Computed values

r2SCAN run on AlMg2P2Ru5 [#127] finished: 4d orbital population per Ru atom (occupied states) = 7.6, mean energy of the filled ruthenium 4d states measured from the Fermi level = -2.34 eV, 3p orbital population per Al atom (occupied states) = 2.2, mean energy of the filled aluminum 3p states measured from the Fermi level = -3.17 eV, 3p orbital population per P atom (occupied states) = 3.3, mean energy of the filled phosphorus 3p states measured from the Fermi level = -5.68 eV
r2SCAN + SOC run on Na3CoCr3S8 [R-3m] finished: magnetic anisotropy constant K = -0.11 MJ/m³, magneto-crystalline anisotropy energy E_MCA = -0.063 meV per magnetic atom, spin-only saturation magnetization μ₀M_s = 0.34 T